{"formula": "CrIr (11-20) surface", "sg": "P-6m2", "case": "9.3 Å film", "xc": "DFT-LDA", "electron work function [eV]": 4.99}